[r2SCAN meta-GGA] Ru5PdGa6 [C2/m], cadmium incorporated on the gallium sublattice (Cd_Ga) (next to 6 Ga, 1 Pd and 7 Ru), 1 in 12: energy of substitution = 1.74 eV